- corundum (Al$_2$O$_3$), substitutional Cl on the O site next to substitutional Zr on the Al site, charge +1, spin 1/2, about C1 symmetry, nucleus: Al with 5 O at 1.77 to 2.03 Å and 1 Cl at 2.13 Å, 4.09 Å from the atom with the most spin: HSE06 hybrid DFT (remark: the isotropic part lacks core polarization) isotropic ²⁷Al HFCC 30.6 MHz, ²⁷Al anisotropic hyperfine constant b (A∥ = a + 2b) 1.77 MHz